DFT results

a free-standing (001) film of 6 cation layers cut from polar orthorhombic (Pca21) ZrO2, polar axis c, with 4 H2O taken up on each face and 1 × (H⁺ taken off on the positive face and H⁺ added on the negative face) per 27 Å² cell | one-shot HSE06 on r²SCAN+rVV10 orbitals and geometries (remark: this method missed its lab check; some molecules are loosely bound and turn easily; sensitive to the arrangement of H; the k-mesh can miss a band edge) | ionisation energy (from the bulk band edge, polarization's positive face) 7.30 eV | ionisation energy (from the bulk band edge, polarization's negative face) 7.52 eV
slab model of the orthorhombic Pca21 HfO$_2$ (110) surface (free-standing, 8 cation layers), polar c axis, coverage of 1 H$_2$O per 36 Å² on each face | one-shot HSE06 on r²SCAN+rVV10 orbitals and geometries (remark: this method missed its lab check; sensitive to the arrangement of H; the k-mesh can miss a band edge) | ionisation energy (from the bulk band edge, mean of both faces) 7.27 eV
free-standing (001) slab of monoclinic (P21/c) Hf$_{0.5}$Zr$_{0.5}$O$_2$ with 6 cation layers, Hf and Zr occupying alternate planes, +1.5% equibiaxial strain, adsorbate-free | one-shot HSE06 on r²SCAN+rVV10 orbitals and geometries (remark: this method missed its lab check; the k-mesh can miss a band edge) | ionisation energy (from the bulk band edge, face with the higher vacuum level) 8.35 eV | ionisation energy (from the bulk band edge, face with the lower vacuum level) 8.27 eV